Computed values

According to ωB97M-V//PBE0-D3(BJ) in PySCF, the gas-phase reaction PbEt4 → PbEt3 + Et has a BDE_298 of 216.2 kJ/mol. According to r2SCAN-D4//PBE0-D3(BJ), the gas-phase reaction SiH3(Me-amd) → SiH3 + Me-amd (Me-amd: N,N'-dimethylacetamidinato) (remark: not checked against measurements) has a BDE_298 of 348.9 kJ/mol. At the ωB97M-V//PBE0-D3(BJ) level, the gas-phase reaction MgCl(OtBu) → MgCl + OtBu (remark: not checked against measurements) shows a BDE_298 of 401.1 kJ/mol, a Gibbs free energy of reaction at 298 K and 1 bar of 353 kJ/mol, a Gibbs free energy of reaction at 500 K and 1 bar of 319 kJ/mol and a Gibbs free energy of reaction at 700 K and 1 bar of 284 kJ/mol. At the CCSD(T)//PBE0-D3(BJ) level, the gas-phase reaction Al(SiH3)Cl2 → AlCl2 + SiH3 (remark: not checked against measurements) shows a BDE_298 of 294.9 kJ/mol. According to r2SCAN-D4//PBE0-D3(BJ), the gas-phase reaction Mg(EtCp)2 → Mg(EtCp) + EtCp (remark: not checked against measurements) has a BDE_298 of 314.1 kJ/mol. At the r2SCAN-D4//PBE0-D3(BJ) level, the gas-phase reaction Sr(NEt2)2 → Sr(NEt2) + NEt2 (remark: not checked against measurements) shows a BDE_298 of 245.4 kJ/mol. At the CCSD(T)//PBE0-D3(BJ) level, the gas-phase reaction SiCl3(NSi2H6) → SiCl3 + NSi2H6 (NSi2H6: disilylamido) (remark: not checked against measurements) shows a BDE_298 of 490.4 kJ/mol. According to CCSD(T)//PBE0-D3(BJ), the gas-phase reaction InMe2 → InMe + Me (remark: not checked against measurements) has a BDE_298 of 98.0 kJ/mol.